Computed values

We ran r2SCAN on Ni3Fe2 (No. 12) and found that its interband ε2 (3 eV) is 16 and its interband ε2 (5 eV) is 5.2.
When Au2RhHf (No. 129) is calculated with r2SCAN, the permittivity at 633 nm (ε1) is 6.0 and the permittivity at 633 nm (ε2) is 16.